DFT results

formula	system	method	bond length O-C [Å]	height above the adsorbate-free surface's top heavy atom [Å]
hydroxylated monoclinic HfO2(001), with 7.6 bridging OH per nm²	O atom (bonded to C) of intact adsorbed CO, coverage 0.95 per nm²	r²SCAN+rVV10	1.12	2.1